1. CuGa2Al2 (space group I4/mmm, tetragonal), spin-orbit: if heavy: r2SCAN meta-GGA logarithmic mean energy of the phonons that couple in r2SCAN, with any correction for spin-orbit coupling 13.4 meV, London penetration depth without defects in r2SCAN, with any correction for spin-orbit coupling 25 nm, coherence length without defects in r2SCAN, with any correction for spin-orbit coupling 880 nm, spread of the superconducting gap over the Fermi surface in r2SCAN, with any correction for spin-orbit coupling 30 %, product of λ and the phonons' mean square energy in r2SCAN, with any correction for spin-orbit coupling 211 meV²
2. ZrNbN (space group P4/nmm), spin-orbit: if heavy: r2SCAN meta-GGA logarithmic mean energy of the phonons that couple in r2SCAN, with any correction for spin-orbit coupling 24.6 meV, London penetration depth without defects in r2SCAN, with any correction for spin-orbit coupling 50 nm, coherence length without defects in r2SCAN, with any correction for spin-orbit coupling 263 nm, spread of the superconducting gap over the Fermi surface in r2SCAN, with any correction for spin-orbit coupling 164 %, product of λ and the phonons' mean square energy in r2SCAN, with any correction for spin-orbit coupling 540 meV²